Simulation summary

| crystal | space group | method | result |
|---|---|---|---|
| orthorhombic LuSc2InGaN5 | Imm2 | DFT-HSE06 | ω_max(Γ) of the simulation cell 672.1 cm^-1 |
| Ta2WNi | P4/mmm | HSEsol | calculated band-gap energy 0.00 eV |